Calculated properties

compound & symmetry & case & measured & method & bulk modulus K [GPa] \\
\hline
monoclinic ordered GaP0.5As0.5 & Cm, #8 & on the lattice of In2PAs & - & GFN1-xTB (tight binding) & 27 \\
monoclinic As5CZr6 & C2/m, #12 & - & - & SevenNet-l3i5 (machine-learned potential) & 108 \\
monoclinic InTe5Tl & C2, #5 & - & - & DFT (PBEsol) & 19 \\
rock-salt TiN & Fm-3m & - & bulk modulus = 318 GPa (rock-salt) & DFT (r2SCAN) & 297 \\
Al3As2Sb & I-4m2 & - & - & PBE+D4 & 65 \\
tetragonal Se4SnZr & I-4, #82 & - & - & SevenNet-0 (machine-learned potential) & 6 \\
monoclinic CdPb5Se6 & C2/m, #12 & - & - & SevenNet-0 (machine-learned potential) & 42 \\
MgZnSe2 & P3m1 & - & - & vdW-DF-cx & 51 \\